With AM05, we obtain for a neutral lattice vacancy (v_C) (site 3 of 4) in M-carbon (C) (C2/m, No. 12) (32-atom supercell) a net spin moment of the cell of 1.944 μB and a largest spin moment on one atom of 0.378 μB.
With MS-PBEl, we obtain for Fe substituting for Ni in Rb2NiF4 (I4/mmm) (1 in 4) a net spin moment of the cell of 2 μB and a largest spin moment on one atom of 3.647 μB.
With r²SCAN, we obtain for a Zn-on-In substitution (Zn_In) in trigonal InGa5P3As3 (P3m1, No. 156) (1 out of 4) (remark: doubtful) a net spin moment of the cell of 0.556 μB and a largest spin moment on one atom of 0.062 μB.
Calculations on a neutral Cs vacancy in CsLiMgS2 (C2/m) (30-atom cell) with GGA-PBEsol yield a net spin moment of the cell of 0.999 μB and a largest spin moment on one atom of 0.093 μB.
With BEEF-vdW, we obtain for a neutral Mo-on-Te antisite (Mo_Te) (site 1 of 3) in trigonal MoSTe (P3m1, No. 156) (36-atom supercell) (remark: doubtful: the moment doesn't fit the electron count, so bands are partly filled on this k-mesh) a net spin moment of the cell of 1.202 μB and a largest spin moment on one atom of 0.655 μB.
Calculations on a N-on-O substitution (N_O) (site 5 of 6) in triclinic ordered SrHf0.75Ti0.25O3 (P-1, No. 2) (1 out of 24) with N12 yield a net spin moment of the cell of 1 μB and a largest spin moment on one atom of 0.558 μB.
With r2SCAN+rVV10, we obtain for a neutral Fe-on-I antisite (Fe_I) in cubic K2FeO6I (Fm-3m, No. 225) (40-atom supercell) (remark: not the ground state) a net spin moment of the cell of 25 μB and a largest spin moment on one atom of 4.045 μB.
With mTASK, we obtain for As substituting for W in 2H-WTe2 (P63/mmc) (1 in 8) (remark: doubtful: the moment doesn't fit the electron count, so bands are partly filled on this k-mesh) a net spin moment of the cell of 0.768 μB and a largest spin moment on one atom of 0.489 μB.